Computed values

Formula; Symmetry; Functional; Remark; Result
Fm-3m NaCl(100) on C2221 BaNb2O6(021); -; r2SCAN+rVV10 with HSE06 band edges; -; "valence offset (film less substrate) -0.0207 eV; conduction offset (film less substrate) 2.32 eV"
cubic SrF2(110)/orthorhombic Si2CN4(100) interface; -; r2SCAN+rVV10; -; "work of separation 0.985 J/m²; shortest distance across 1.64 Å; interface dipole -1.69 eV"
Ca3CdZrTi3O12; P2; DFT-r2SCAN; -; "smallest cell that fits Si(001) within 2% 59 Å²; strain at the best simple match to Si(001) 0.2 %"
cubic TaN(100) on tetragonal CaO2(001); -; r2SCAN+rVV10 with HSE06 band edges; this method failed a lab check: a barrier's change between two metals on one substrate; "electron barrier 3.82 eV; hole barrier 1.29 eV"
tetragonal SnO2(100)/tetragonal HfO2(001) interface; -; r2SCAN+rVV10 with HSE06 band edges; -; "valence offset (film less substrate) 0.196 eV; conduction offset (film less substrate) -3.26 eV"
cubic BaF2(110)/cubic InP(100) interface, coincidence cell 4; -; r2SCAN+rVV10 with HSE06 band edges; -; "valence offset (film less substrate) -4.98 eV; conduction offset (film less substrate) 2.47 eV"
P41212 SiO2(100) on P43212 ZnP2(001), fit 2; -; r2SCAN+rVV10 with HSE06 band edges; -; "valence offset (film less substrate) -2.86 eV; conduction offset (film less substrate) 2.57 eV"
Ge0.9375Sn0.0625/GaAs0.375Sb0.625, pseudomorphic on In0.325Ga0.675As(110); -; HSE06 + SOC; -; "hole barrier from the first layer into the second 0.0701 eV; calculated first layer's gap 0.148 eV; calculated second layer's gap 0.701 eV"
cubic NaCl(100)/tetragonal MgH2(100) interface; -; r2SCAN+rVV10; -; "work of separation 0.187 J/m²; shortest distance across 2.23 Å; interface dipole -1.01 eV"
Pm-3m BaZrO3(110) on R-3 ZnTiO3(10-14); -; r2SCAN+rVV10 with HSE06 band edges; -; "valence offset (film less substrate) 0.119 eV; conduction offset (film less substrate) 0.0370 eV"
Ti4Hf5; P63/mcm, no. 193; DFT-r2SCAN; -; "density 10.01 g/cm³; energy above competing phases 48 meV/atom; cohesive energy 5.58 eV/atom; states at Fermi level 0.72 per eV per atom"
monoclinic HfO2(11-1)/wurtz-stannite AgCd2GaS4(100) interface, coincidence cell 2; -; r2SCAN+rVV10; -; "work of separation 0.771 J/m²; shortest distance across 1.86 Å; interface dipole -0.700 eV"
cubic LiBr(100)/rhombohedral KNdTe2(0001) interface, coincidence cell 2; -; r2SCAN+rVV10 with HSE06 band edges; 4f levels left out; "valence offset (film less substrate) -4.52 eV; conduction offset (film less substrate) 0.0275 eV"
cubic LuPd(110)/cubic NaCl(110) interface; -; r2SCAN+rVV10; -; "shortest distance across 2.87 Å; interface dipole 1.38 eV"
B2 HoRh(110)/cubic CdTe(110) interface; -; r2SCAN+rVV10; this method failed a lab check: work of separation; work of separation 1.58 J/m²
P63mc GaN(11-20) on C2/c Y2MoO6(010), fit 2; -; r2SCAN+rVV10 with HSE06 band edges; -; "valence offset (film less substrate) 1.28 eV; conduction offset (film less substrate) 1.15 eV"
P21/m MoTe2(001) on Fm-3m SrS(100); -; r2SCAN+rVV10 with HSE06 band edges; this method failed a lab check: a barrier's change between two metals on one substrate; "electron barrier 2.69 eV; hole barrier 0.730 eV"
TiN(110)/monolayer MoSSe (S side down) junction; -; r2SCAN+rVV10; -; "unrelaxed work of separation 1.38 J/m²; spacing 2.47 Å; work function of the contact 3.06 eV; change of vacuum level on adding the sheet 0.929 eV"
Au3Pt/a-Al2O3; -; DFT-r2SCAN; "a learned potential made the glass; this method failed a lab check: effective work function on HfO₂"; effective work function 5.20 eV
fcc Cu(110) on orthorhombic Sr2PdO3(001); -; r2SCAN+rVV10 with HSE06 band edges; this method failed a lab check: a barrier's change between two metals on one substrate; "electron barrier 0.432 eV; hole barrier 1.60 eV"
Os3TiZrSc; Amm2, no. 38; DFT-r2SCAN; -; volume 16.2 Å³/atom
TiO2(112) (I41/amd)/trigonal SrSb2O6(10-12) interface, coincidence cell 3; -; r2SCAN+rVV10 with HSE06 band edges; -; "valence offset (film less substrate) 1.01 eV; conduction offset (film less substrate) -0.255 eV"
α-AlAsO4(0001)/trigonal GaPO4(0001) interface, coincidence cell 2; -; r2SCAN+rVV10 with HSE06 band edges; -; "valence offset (film less substrate) -0.330 eV; conduction offset (film less substrate) -0.813 eV"
tetragonal SrHCl(001)/wurtz-kesterite Ag2ZnSiS4(010) interface; -; r2SCAN+rVV10; -; "work of separation 0.284 J/m²; shortest distance across 3.16 Å; interface dipole 0.0668 eV"
tetragonal ZrO2(100)/TiO2(110) (P42/mnm) interface; -; r2SCAN+rVV10; -; "work of separation 1.36 J/m²; shortest distance across 1.74 Å; interface dipole -1.62 eV"
Fm-3m BaS(100) on P4/nmm BaHBr(001), fit 2; -; r2SCAN+rVV10 with HSE06 band edges; -; "valence offset (film less substrate) 0.914 eV; conduction offset (film less substrate) -0.100 eV"
Cr3Si on BeTe(001); -; DFT-r2SCAN; -; interface energy 2.49 J/m²
P6/mmm ThNi2(10-11) on Pmc21 AlGaN2(100) [wurtzite (11-20)], fit 4; -; r2SCAN+rVV10; -; "shortest distance across 1.99 Å; interface dipole -1.24 eV"
half-Heusler VFeSb(110)/cubic InSb(110) interface; -; r2SCAN+rVV10; -; "work of separation 1.54 J/m²; shortest distance across 2.48 Å; interface dipole -0.0248 eV"
cubic ScSb(100)/cubic BeSe(110) interface, coincidence cell 2; -; r2SCAN+rVV10; this method failed a lab check: work of separation; work of separation 0.234 J/m²
AlTa6C6O2; P-4m2, no. 115; DFT-r2SCAN; -; formation energy -1.17 eV/atom
In0.25Ga0.75As0.6875Sb0.3125/Al0.625Ga0.375As0.4375Sb0.5625 on InP(001); -; HSE06 + SOC; -; "electron barrier from the first layer into the second 0.808 eV; hole barrier from the first layer into the second 0.129 eV; calculated first layer's gap 0.550 eV; calculated second layer's gap 1.49 eV"